When a Ge dangling bond back-bonded to three Si atoms near the SiO₂/relaxed Si₀.₇₅Ge₀.₂₅(001) interface (0.6 Å into the Si0.75Ge0.25 from interface 2) is calculated with HSE06 hybrid DFT (remark: one site in one model; this method failed its lab check on Si and SiC), the defect transition level above the valence band of Si₀.₇₅Ge₀.₂₅ for charge 0 → -1, without lattice relaxation after the transition is 0.84 eV, the reorganization energy in the final charge state, q = 0 → -1 is 0.52 eV and the mass-weighted structural difference between the equilibrium geometries in charge states 0 and -1 is 4.3 amu^½ Å. We ran HSE06 hybrid DFT on V_Si near the interface of a pseudomorphic Si₀.₇₅Ge₀.₂₅ epilayer on Si(001) (2.1 Å into the Si0.75Ge0.25 from interface 1, at a site bonded to 4 Si) (remark: one site in one model; this method missed its lab check; includes rebonding) and found that its defect transition level above the valence band of Si₀.₇₅Ge₀.₂₅ for charge -2 → -1, without lattice relaxation after the transition is 0.47 eV, its reorganization energy in the final charge state, q = -2 → -1 is 0.17 eV and its mass-weighted structural difference between the equilibrium geometries in charge states -1 and -2 is 7.2 amu^½ Å.